Simulation summary

At the DFT-PBEsol level, CdKCsO2 in C2/m, no. 12 shows a formation energy of -1.12 eV atom⁻¹. According to DFT-PBEsol, CaSrO2 in P4/mmm, no. 123 (3/3 SL) has a formation energy of -2.92 eV atom⁻¹. According to SevenNet-l3i5 (machine-learned potential), Cd2MgS2Te in P3m1, no. 156 has a formation energy of -0.76 eV atom⁻¹. At the PET-OMAD-S+D3(BJ) (machine-learned potential) level, KIBr2 in R-3m, no. 166 shows a formation energy of -1.23 eV atom⁻¹.